Crystal; Symmetry; System; Theory; Remark; Result
SbSn; P-6m2, #187; -; rSCAN; -; near-Fermi-level density of states (DOS, window half-width ≈ 0.4 eV) 0.500 states/eV per atom
NbW3S3Se5; Pm; +2.4% biaxial strain in the (001) plane; LDA; -; near-Fermi-level density of states (DOS, window half-width ≈ 0.4 eV) 0.241 states/eV per atom
ordered Ta5Ge1.5Si1.5; Fmm2, #42; +1.6% strain applied along the [100] axis; PBE; -; "near-Fermi-level density of states (DOS, window half-width ≈ 0.4 eV) 0.378 states/eV per atom; energy difference ΔE with respect to the unstrained lattice 3.301 meV per atom; σ (uniaxial, tension positive) 4.321 GPa"
Al4Be5Fe2; C2/m, #12; -1.2% equibiaxial strain in (001); PBEsol; -; near-Fermi-level density of states (DOS, window half-width ≈ 0.4 eV) 0.376 states/eV per atom
As4Ba2Fe2OTi2; I4/mmm, #139; +2.4% equibiaxial strain in (001); rev-vdW-DF2; doubtful; near-Fermi-level density of states (DOS, window half-width ≈ 0.4 eV) 0.715 states/eV per atom
Al5Co2; P6_3/mmc, #194; -; PBE; -; near-Fermi-level density of states (DOS, window half-width ≈ 0.4 eV) 0.285 states/eV per atom
HfVS4; P21/c; -; PBEsol; -; "near-Fermi-level density of states (DOS, window half-width ≈ 0.4 eV) 0.440 states/eV per atom; spin polarization around the Fermi energy 70.35 %; highest spin moment of any atom 0.936 Bohr magnetons"
Mo2N6Nb3Zr; P3m1, #156; biaxially strained by +2.4% in the (0001) plane, cell otherwise fixed; PBE; -; "near-Fermi-level density of states (DOS, window half-width ≈ 0.4 eV) 0.425 states/eV per atom; energy difference ΔE with respect to the unstrained lattice 24.54 meV per atom; average in-plane normal stress (+ tensile, − compressive) 14.42 GPa"